RhHgCd (Pmmm, no. 47) by DFT-r2SCAN => formation energy from the elements -0.14 eV per atom
Al(SeO3)F (P3, no. 143) by DFT-HSE06 => theoretical direct band gap 6.66 eV